First-principles data

We ran PET-OMAD-S (machine-learned potential) on a neutral Mg vacancy defect (VMg) (next to 3 Hf, 3 Mg and 8 Pt) in Mg$_{2}$HfPt$_{3}$ (space group #164) (relative to the pure elements, supercell of 36 atoms) and found that its defect formation enthalpy ΔH$_{f}$ is 2.32 eV.
We ran r²SCAN+rVV10 on Pb substituting for Cu (PbCu) (site 1 of 2) in Cu$_{3}$PSe$_{4}$ (space group #31) (1 out of 12) and found that its substitutional energy is 0.82 eV.
We ran DFT (PBEsol) on Al substituting for Ni (AlNi) in NbIrNiZn (space group #119) (1 out of 8) and found that its substitutional energy is 0.19 eV.
When a neutral F vacancy defect (VF) (4-fold site) in BaSr$_{2}$ZnF$_{8}$ (space group #10) (periodic cell with 36 atoms) is calculated with r2SCAN meta-GGA, the total spin moment per cell is 1 μB and the maximum site-projected spin moment is 0.248 μB.
When the (110) surface of MoCr (space group Pm-3m) (6.3 Å film) is calculated with HSE12s, the density of states N(E) averaged over approximately E$_{F}$ ± 0.2 eV is 0.762 states/eV per atom.
When Ge substituting for S (GeS) in SnS$_{2}$ (space group #141) (1 out of 16) is calculated with vdW-DF-cx (remark: doubtful: the moment doesn't fit the electron count, so bands are partly filled on this k-mesh), the total spin moment per cell is 0.644 μB and the maximum site-projected spin moment is 0.262 μB.
When AgSnCl3 (space group R-3) is calculated with DFT (PBEsol) (remark: doubtful), the relative permittivity ε$_{r}$ (electronic contribution, averaged over directions) is 4.890 and the orientationally averaged refractive index in the long-wavelength limit is 2.211.
We ran r2SCAN meta-GGA on a neutral Al-on-La antisite defect (AlLa) (next to 2 Al, 6 Ga and 4 La) in La$_{3}$Ga$_{3}$Al (space group #2) (periodic cell with 28 atoms) and found that its average outward displacement of the defect's nearest neighbors is 0.030 Å.
When Sc$_{2}$Cr$_{2}$CSi$_{2}$ (100) (space group #12) (film thickness 4.2 Å) is calculated with HSE06 hybrid DFT, the calculated band-gap energy is 0.00 eV.
When the (100) surface of BaPdSn3 (space group I4mm) (9.8 Å film) is calculated with vdW-DF-cx (remark: doubtful), the density of states N(E) averaged over approximately E$_{F}$ ± 0.2 eV is 0.452 states/eV per atom.
We ran r2SCAN meta-GGA on Ti$_{4}$AlGeN$_{2}$ (11-20) (space group #187) (film thickness 6.0 Å) and found that its average nearest-neighbour interatomic distance is 2.157 Å, its geometric slab thickness excluding atomic radii is 5.034 Å and its min. internuclear distance is 1.921 Å.
We ran r2SCAN meta-GGA on CrFeSb$_{4}$ (110) (space group #10) (film thickness 5.5 Å) and found that its surface energy γ is 0.62 J/m^2.
We ran vdW-DF2 on Ca substituting for Ag (CaAg) in AgCu$_{2}$PS$_{4}$ (space group #31) (1 out of 4) and found that its calculated largest energy gap near the Fermi level is 0.564 eV and its calculated ε(lowest unoccupied) − ε(highest occupied) is 0.000 eV.
We ran DFT (PBEsol) on Co$_{2}$Ni (110) (space group #139) (film thickness 8.6 Å) and found that its magnetic moment is 1.40 μB per atom.
When Fe$_{2}$InGa$_{3}$Se$_{8}$ (space group #5) is calculated with PET-OMat-S (machine-learned potential), the formation energy from the elements is -0.43 eV atom⁻¹.
When MgZn$_{5}$S$_{5}$Se (space group #160) is calculated with SCAN+rVV10, the calculated largest energy gap near the Fermi level is 2.046 eV and the calculated ε(lowest unoccupied) − ε(highest occupied) is 2.046 eV.